First-principles data

| formula | space group | functional | remark | energy of mixing from CV2 and BV2 in the P-3m1 structure [meV/atom] |
|---|---|---|---|---|
| B2CV6 | R-3 | RPA@r²SCAN | doubtful: the cell and its end members may not have kept one structure | -3.981 |